Calculated properties

| crystal | case | functional | remark | result |
|---|---|---|---|---|
| clean (0001) surface of ruthenium | reaction [C6H5N]H* + Ta(NtBu)(NMe2)3 → [C6H5N]Ta(NtBu)(NMe2)2* + HNMe2 (Ta(NtBu)(NMe2)3 = (tert-butylimido)tris(dimethylamido)tantalum) at a full inhibitor layer of aniline (bound by aniline → C6H6N* + ½ H2; 1.9 per nm²), cell footprint 1.57 nm² | r2SCAN+rVV10 | - | smaller reactive H-N separation at the transition state 1.31 Å; longer reacting H-N distance at the transition state 1.31 Å; smaller reactive Ta-N separation at the transition state 2.23 Å; longer reacting Ta-N distance at the transition state 2.31 Å |
| hydroxylated m-ZrO2(-111) slab carrying 4.5 bridging OH per nm² | reaction [C4H10O3P]H* + Hf(NMe2)4 → [C4H10O3P]Hf(NMe2)3* + HNMe2 (Hf(NMe2)4 = tetrakis(dimethylamido)hafnium) at a full inhibitor layer of butylphosphonic acid (bound by BuPO3H2 + OH* → PC4H10O3* + H2O; 4.5 per nm²), less one molecule per cell,, cell footprint 1.33 nm² | r2SCAN+rVV10 | the reference layer relaxed to a lower form | H–N distance of the forming or breaking bond in the activated complex 1.40 Å; Hf–O distance of the forming or breaking bond in the activated complex 3.85 Å; O–H distance of the forming or breaking bond in the activated complex 1.11 Å; Hf–N distance of the forming or breaking bond in the activated complex 2.13 Å |
| a-SiO2 with an OH site density of 4.1 sites/nm² | reaction O-H* + Hf(NMe2)4 → O-Hf(NMe2)3* + HNMe2 (Hf(NMe2)4 = tetrakis(dimethylamido)hafnium) at a full inhibitor layer of pivalic acid (bound by tBuCOOH + OH* → C5H9O2* + H2O; 2.8 per nm²), cell footprint 1.45 nm² | r2SCAN+rVV10 | an unconfirmed saddle; one patch of a glass that a learned potential made; the slab has a lower form | H–N distance of the forming or breaking bond in the activated complex 1.03 Å; Hf–O distance of the forming or breaking bond in the activated complex 3.06 Å; O–H distance of the forming or breaking bond in the activated complex 1.95 Å; Hf–N distance of the forming or breaking bond in the activated complex 2.31 Å |